Simulation summary

crystal	space group	case	theory	remark	result	observed
rhombohedral ZrIn3La3Te8	#166	lattice fixed to that of Y3In3ZrTe8	PET-OMAD-S (machine-learned potential)	-	G_VRH 18.12 GPa; E_Hill 45.25 GPa; second-order elastic constant C11 49.41 GPa; second-order elastic constant C12 14.12 GPa; second-order elastic constant C13 23.19 GPa; second-order elastic constant C33 52.02 GPa	-
Cs5AuO2Te	P4/mmm	-	PBEsol	-	G_VRH 8.29 GPa; E_Hill 21.93 GPa; second-order elastic constant C11 35.86 GPa; second-order elastic constant C12 8.65 GPa; second-order elastic constant C13 12.91 GPa	-
L12 TiAl3	Pm-3m	-	MACE-MPA-0 (machine-learned potential)	-	G_VRH 66.43 GPa; E_Hill 167.0 GPa; second-order elastic constant C11 178.0 GPa; second-order elastic constant C12 82.81 GPa; second-order elastic constant C44 83.07 GPa; Voigt-Reuss-Hill Poisson ratio ν_VRH 0.257	TiAl3 (I4/mmm): Poisson's ratio = 0.18; TiAl3 (tI8, I4/mmm): shear modulus = 93 GPa (polycrystal, average of single-crystal constants); TiAl3 (I4/mmm): Young's modulus = 215 GPa
Li2BaSiO4	I-42m	-	rigid-ion Morse (force field)	-	G_VRH 36.66 GPa; E_Hill 95.68 GPa; second-order elastic constant C11 134.8 GPa; second-order elastic constant C12 82.09 GPa; second-order elastic constant C13 44.56 GPa; second-order elastic constant C33 129.3 GPa	-
Hf2Co2Ag	P4/mbm	-	PET-OMat-S (machine-learned potential)	-	G_VRH 50.37 GPa; E_Hill 135.3 GPa; second-order elastic constant C11 199.7 GPa; second-order elastic constant C12 118.6 GPa; second-order elastic constant C13 115.2 GPa; second-order elastic constant C33 194.2 GPa	-
trigonal NbHfSi2C4	#156	-	PET-OMat-S (machine-learned potential)	-	G_VRH 59.06 GPa; E_Hill 159.2 GPa; second-order elastic constant C11 297.2 GPa; second-order elastic constant C12 99.21 GPa; second-order elastic constant C13 108.2 GPa; second-order elastic constant C33 350.5 GPa	-
monoclinic Hg5S3Se2	#8	-	Stillinger-Weber (force field)	-	G_VRH 21.82 GPa; E_Hill 58.51 GPa; Voigt-Reuss-Hill Poisson ratio ν_VRH 0.341; aggregate compressional wave velocity VP 3.370 km s⁻¹; polycrystalline transverse sound velocity 1.657 km s⁻¹; Debye temperature (elastic) 186.4 K	-
trigonal Zn2YbP2	#164	-	MACE-MPA-0 (machine-learned potential)	-	G_VRH 43.06 GPa; E_Hill 109.2 GPa; second-order elastic constant C11 147.6 GPa; second-order elastic constant C12 53.77 GPa; second-order elastic constant C13 41.07 GPa; second-order elastic constant C33 140.5 GPa	-
TiCrNb2C4	C2/m	-	MACE-MPA-0 (machine-learned potential)	-	G_VRH 169.7 GPa; E_Hill 424.6 GPa; Voigt-Reuss-Hill Poisson ratio ν_VRH 0.251; aggregate compressional wave velocity VP 8.743 km s⁻¹; polycrystalline transverse sound velocity 5.039 km s⁻¹; Debye temperature (elastic) 764.0 K	-
Li2AlGaSe4	I-4	-	PET-OMAD-S (machine-learned potential)	-	G_VRH 16.84 GPa; E_Hill 43.98 GPa; second-order elastic constant C11 53.27 GPa; second-order elastic constant C12 25.16 GPa; second-order elastic constant C13 32.78 GPa; second-order elastic constant C33 52.42 GPa	-
monoclinic FePTe	#14	-	r2SCAN	-	G_VRH 112.8 GPa; E_Hill 262.5 GPa; Voigt-Reuss-Hill Poisson ratio ν_VRH 0.164; aggregate compressional wave velocity VP 6.260 km s⁻¹; polycrystalline transverse sound velocity 3.970 km s⁻¹	-
orthorhombic Cu3Ta	#59	-	EAM (force field)	doubtful: it relaxed to a cell whose proportions differ from the given one's by over 8%	G_VRH 58.50 GPa; E_Hill 156.2 GPa; maximum zone-centre vibrational frequency of the computational cell 271.8 cm⁻¹; Voigt-Reuss-Hill Poisson ratio ν_VRH 0.335; aggregate compressional wave velocity VP 4.390 km s⁻¹; polycrystalline transverse sound velocity 2.187 km s⁻¹	-
Hg2Zn3S5	R3m	-	Stillinger-Weber (force field)	-	G_VRH 27.79 GPa; E_Hill 75.36 GPa; second-order elastic constant C11 131.2 GPa; second-order elastic constant C12 67.85 GPa; second-order elastic constant C13 64.30 GPa; second-order elastic constant C33 128.5 GPa	-
tetragonal Ca3BaS4	#123	lattice fixed to that of BaSr3S4	SevenNet-l3i5 (machine-learned potential)	-	G_VRH 20.55 GPa; E_Hill 50.26 GPa; second-order elastic constant C11 61.83 GPa; second-order elastic constant C12 17.79 GPa; second-order elastic constant C13 16.46 GPa; second-order elastic constant C33 48.76 GPa	-
monoclinic Si7Ge5	#8	-	PET-OMAD-S (machine-learned potential)	-	G_VRH 43.71 GPa; E_Hill 113.1 GPa; Voigt-Reuss-Hill Poisson ratio ν_VRH 0.294; aggregate compressional wave velocity VP 5.638 km s⁻¹; polycrystalline transverse sound velocity 3.044 km s⁻¹; Debye temperature (elastic) 398.0 K	-
cubic NiTlF3	#221	lattice fixed to that of TlPdF3	r2SCAN	-	G_VRH 25.55 GPa; E_Hill 64.57 GPa; second-order elastic constant C11 71.00 GPa; second-order elastic constant C12 32.82 GPa; second-order elastic constant C44 31.05 GPa; max. atomic spin moment ms 1.810 μ_B	-
trigonal TiSn2S6	#162	-	optPBE-vdW	-	G_VRH 16.32 GPa; E_Hill 41.35 GPa; second-order elastic constant C11 104.3 GPa; second-order elastic constant C12 32.86 GPa; second-order elastic constant C13 11.48 GPa; second-order elastic constant C33 22.88 GPa	-
rhombohedral CoMnTi2Sb2	#160	-	SevenNet-0 (machine-learned potential)	-	G_VRH 37.42 GPa; E_Hill 101.5 GPa; second-order elastic constant C11 174.4 GPa; second-order elastic constant C12 93.56 GPa; second-order elastic constant C13 93.10 GPa; second-order elastic constant C33 154.7 GPa	-
orthorhombic Al2MgCo4Mn	#47	-	PET-OMat-S (machine-learned potential)	-	G_VRH 89.94 GPa; E_Hill 225.8 GPa; Voigt-Reuss-Hill Poisson ratio ν_VRH 0.256; aggregate compressional wave velocity VP 6.538 km s⁻¹; polycrystalline transverse sound velocity 3.747 km s⁻¹; Debye temperature (elastic) 542.0 K	-
monoclinic CoCaS2O8	#12	-	MACE-MPA-0 (machine-learned potential)	-	G_VRH 29.94 GPa; E_Hill 76.28 GPa; Voigt-Reuss-Hill Poisson ratio ν_VRH 0.274; aggregate compressional wave velocity VP 5.570 km s⁻¹; polycrystalline transverse sound velocity 3.108 km s⁻¹; Debye temperature (elastic) 438.2 K	-
monoclinic Cd4GeSiO8	#10	-	MACE-MPA-0 (machine-learned potential)	-	G_VRH 53.53 GPa; E_Hill 143.9 GPa; Voigt-Reuss-Hill Poisson ratio ν_VRH 0.344; aggregate compressional wave velocity VP 5.712 km s⁻¹; polycrystalline transverse sound velocity 2.786 km s⁻¹; Debye temperature (elastic) 410.8 K	-
tetragonal Ga3Co4V	#139	-	PET-OMat-S (machine-learned potential)	-	G_VRH 65.62 GPa; E_Hill 174.6 GPa; second-order elastic constant C11 292.0 GPa; second-order elastic constant C12 77.57 GPa; second-order elastic constant C13 148.5 GPa; second-order elastic constant C33 212.7 GPa	-
monoclinic ZnCd4Se3STe	#5	C2-ordered, unlike-pair fraction 50%	SevenNet-l3i5 (machine-learned potential)	-	G_VRH 14.87 GPa; E_Hill 40.25 GPa; maximum zone-centre vibrational frequency of the computational cell 253.3 cm⁻¹; ΔE relative to the Imm2 ordered structure (40% unlike pairs) -0.238 meV per atom; Voigt-Reuss-Hill Poisson ratio ν_VRH 0.353; aggregate compressional wave velocity VP 3.541 km s⁻¹	-
hexagonal Ni6PdCo	#187	-	EAM (force field)	-	G_VRH 64.23 GPa; E_Hill 170.2 GPa; second-order elastic constant C11 276.7 GPa; second-order elastic constant C12 140.9 GPa; second-order elastic constant C13 91.48 GPa; second-order elastic constant C33 265.0 GPa	-
monoclinic In2Ba2O5	#12	-	MACE-MPA-0 (machine-learned potential)	-	G_VRH 34.09 GPa; E_Hill 87.54 GPa; Voigt-Reuss-Hill Poisson ratio ν_VRH 0.284; aggregate compressional wave velocity VP 4.367 km s⁻¹; polycrystalline transverse sound velocity 2.399 km s⁻¹; Debye temperature (elastic) 302.7 K	-
tetragonal Sn2CaSrO6	#123	-	MACE-MPA-0 (machine-learned potential)	-	G_VRH 82.60 GPa; E_Hill 208.4 GPa; second-order elastic constant C11 279.7 GPa; second-order elastic constant C12 79.65 GPa; second-order elastic constant C13 77.46 GPa; second-order elastic constant C33 282.8 GPa	-
B2GaAl2N5	I-4m2	-	PET-OMat-S+D3(BJ) (machine-learned potential)	-	G_VRH 159.0 GPa; E_Hill 391.9 GPa; second-order elastic constant C11 503.7 GPa; second-order elastic constant C12 44.22 GPa; second-order elastic constant C13 162.7 GPa; second-order elastic constant C33 455.0 GPa	-
PdPt2SbTe	P21/m	-	PET-OMat-S (machine-learned potential)	-	G_VRH 21.07 GPa; E_Hill 58.10 GPa; Voigt-Reuss-Hill Poisson ratio ν_VRH 0.379; aggregate compressional wave velocity VP 3.022 km s⁻¹; polycrystalline transverse sound velocity 1.336 km s⁻¹; Debye temperature (elastic) 162.8 K	-
Ti2CoAl3	P63/mmc	-	EAM (force field)	doubtful: it relaxed to a cell whose proportions differ from the given one's by over 8%	G_VRH 25.15 GPa; E_Hill 69.23 GPa; second-order elastic constant C11 128.5 GPa; second-order elastic constant C12 72.89 GPa; second-order elastic constant C13 77.54 GPa; second-order elastic constant C33 125.8 GPa	-
monoclinic Ni3CoHf4Si4	#6	-	MACE-MPA-0 (machine-learned potential)	-	G_VRH 81.50 GPa; E_Hill 210.2 GPa; Voigt-Reuss-Hill Poisson ratio ν_VRH 0.289; aggregate compressional wave velocity VP 5.244 km s⁻¹; polycrystalline transverse sound velocity 2.855 km s⁻¹; Debye temperature (elastic) 387.1 K	-
trigonal Zn3Mg3Se5Te	#156	-	PET-OMat-S+D3(BJ) (machine-learned potential)	-	G_VRH 18.43 GPa; E_Hill 49.48 GPa; second-order elastic constant C11 83.30 GPa; second-order elastic constant C12 39.25 GPa; second-order elastic constant C13 34.10 GPa; second-order elastic constant C33 89.89 GPa	-
YInAl2N4	C2/m	-	PBEsol	-	G_VRH 121.6 GPa; E_Hill 304.0 GPa; Voigt-Reuss-Hill Poisson ratio ν_VRH 0.250; aggregate compressional wave velocity VP 7.793 km s⁻¹; polycrystalline transverse sound velocity 4.498 km s⁻¹	-